Calculated properties

crystal; symmetry; system; functional; remark; surface energy σ [J m⁻²]
ZrVO4; P2/c; (11-1) surface; r2SCAN; -; 1.01
Ta2Pt3S8; Pbam; (100) surface; r²SCAN+rVV10; -; 0.42
Sc3TaN4; P6_3/mmc; (20-23) surface; r²SCAN+rVV10; -; 2.82
Sc2Mn3RhSi4; P-4m2; (001) surface; r2SCAN; -; 1.81
KCu2S3; P2_1/c; (101) surface; r2SCAN; perhaps lowered by a distortion; 0.26
Sb4Te3Se3; R3m; (11-20) surface; r²SCAN+rVV10; -; 0.49
Zr3Ta2Ga3; P63/mcm; (10-10) surface; r2SCAN; -; 2.11
YAl26P27; F-43m; (331) surface; r2SCAN; may be polar; 1.26
V2Al5Ge5; Cmcm; (011) surface; PBEsol; -; 1.23
SrAg2Au4; I4/mmm; (211) surface; r2SCAN; -; 0.82
alpha-PbAlO(BO3); -; (100) surface; r2SCAN; -; 1.02
CuAlTe2; I-42d; (110) surface; r²SCAN+rVV10; -; 0.52
LaCoAsH; P4/nmm; (100) surface; r2SCAN; -; 1.16
Ti5Sn2N3; R-3m; (01-15) surface; r²SCAN+rVV10; -; 1.52
Tl24PbZn7Cl40; I-4m2; (112) surface; r2SCAN; perhaps lowered by a distortion; 0.14
NiMo17N36; R3m; (10-11) surface; r2SCAN; -; 2.39
KDyZnO3; Cmcm; (010) surface; r2SCAN; -; 0.34
Bi8NiIn3Nb4O28; P1; (011) surface; r2SCAN; -; 0.64
MnFe4; Fmmm; (101) surface; r2SCAN; -; 2.12
Sc3As2S; Immm; (010) surface; PBEsol; -; 0.73
ZrW2; Fd-3m; (110) surface; r2SCAN; -; 3.19
Sr3ZnTa2O9; P-3m1; (0001) surface; r2SCAN; -; 1.18
LiTmMo2O8; P2/c; (010) surface; r2SCAN; -; 0.48
Co5Ir2; C2/m; (20-1) surface; r2SCAN; -; 2.42
D0a NbNi3; -; (001) surface, ISPIN = 1; r²SCAN+rVV10; -; 2.70
MnSn2Te4; R-3m; (0001) surface; r²SCAN+rVV10; -; 0.17
cubic SrTiO3; Pm-3m; (110) surface, another termination; r2SCAN; may be polar; 3.70
Zn2GaBi5; Cm; (010) surface; r²SCAN+rVV10; -; 0.42
Hf2Ni3Cu4; C2/m; (010) surface, no spin; r2SCAN; -; 2.32
Mg2SnGeN4; Pc; (010) surface; r²SCAN+rVV10; -; 1.94
Ba3In2(PO4)4; P21/c; (111) surface; r2SCAN; perhaps lowered by a distortion; 0.83
TiPtAl; P63/mmc; (0001) surface; r2SCAN; -; 1.59